The Al–F complex (Al(Hf)–F(O)) in ordered Hf0.5Zr0.5O2 in Pc, monoclinic (polar orthorhombic phase, Hf and Zr in alternate (001) planes, charge -1, spin 1/2, on the O site with 2 Hf and 1 Zr at a mean 2.11 Å, about C1 symmetry, nucleus: Zr with 6 O at 2.05 to 2.25 Å and 1 F at 2.56 Å, with the most spin) was studied in HSE06 (remark: hardly checked against measurements for such a metal; much of the isotropic part may be the PAW potential's error; the isotropic part is numerically unsure by about 3 MHz; the orbital term is left out, and may be large; the isotropic part lacks core polarization), where its ⁹¹Zr hyperfine interaction tensor eigenvalue closest to zero equals 16.0 MHz, its zirconium-91 principal hyperfine coupling (intermediate in magnitude) equals 63.8 MHz and its A(⁹¹Zr) principal value (largest in magnitude) equals 68.5 MHz.
Within HSE06, the La–La complex (La(Zr)–La(Zr)) in zircon-type ZrSiO4 (charge -1, spin 1/2, about Cs symmetry, nucleus: Zr with 8 O at 2.08 to 2.32 Å, 4.53 Å from the atom with the most spin) (remark: the isotropic part is numerically unsure by about 3 MHz; the isotropic part lacks core polarization) is found to have a ⁹¹Zr hyperfine interaction tensor eigenvalue closest to zero of 0.02 MHz, a zirconium-91 principal hyperfine coupling (intermediate in magnitude) of 0.96 MHz and an A(⁹¹Zr) principal value (largest in magnitude) of -7.84 MHz.
The N–N complex (N(O)–N(O)) in monoclinic ZrO2 in P21/c, monoclinic (charge +1, spin 1/2, on the O site with 3 Zr at a mean 2.09 Å and the O site with 3 Zr at a mean 2.09 Å, about C1 symmetry, nucleus: Zr with 6 O at 2.06 to 2.29 Å and 1 N at 2.21 Å, 2.21 Å from the atom with the most spin) was studied in HSE06 (remark: the isotropic part is numerically unsure by about 3 MHz; the isotropic part lacks core polarization), where its ⁹¹Zr hyperfine interaction tensor eigenvalue closest to zero equals 2.89 MHz, its zirconium-91 principal hyperfine coupling (intermediate in magnitude) equals 5.55 MHz and its A(⁹¹Zr) principal value (largest in magnitude) equals 6.06 MHz.
Within HSE06, the Cl–Zr complex (Cl(O)–Zr(Al)) in α-Al2O3 (charge +1, spin 1/2, about C1 symmetry, nucleus: Zr with 5 O at 2.01 to 2.27 Å and 1 Cl at 2.39 Å, part of the defect and with the most spin) (remark: hardly checked against measurements for such a metal; much of the isotropic part may be the PAW potential's error; the isotropic part is numerically unsure by about 3 MHz; the orbital term is left out, and may be large; the isotropic part lacks core polarization) is found to have a ⁹¹Zr hyperfine interaction tensor eigenvalue closest to zero of 81.5 MHz, a zirconium-91 principal hyperfine coupling (intermediate in magnitude) of 109 MHz and an A(⁹¹Zr) principal value (largest in magnitude) of 168 MHz.